crystal & space group & theory & remark & formation enthalpy [eV per atom] \\
\hline
Ti2AsPSe8 & C2/m, no. 12 & rev-vdW-DF2 & - & -0.55 \\
SrMgH4 & Cmc2_1, no. 36 & DFT (LDA) & doubtful: it includes the strain energy of another functional's geometry & -0.53 \\